Simulation summary

palmierite-type Sr3V2O8, +2.4% [0001] uniaxial strain, lateral dimensions fixed; PBEsol (remark: without LO-TO splitting); highest Γ-point phonon frequency: 866 cm^-1
FePb2TaO6 (Pmm2); PET-OMat-S (machine-learned potential) (remark: without LO-TO splitting); highest Γ-point phonon frequency: 691 cm^-1
Co3Cd4 (C2/m); PET-OMat-S (machine-learned potential) (remark: without LO-TO splitting); highest Γ-point phonon frequency: 226 cm^-1
cotunnite-type BaI2, biaxially strained by +3% in the (001) plane; PBE (remark: without LO-TO splitting); highest Γ-point phonon frequency: 98 cm^-1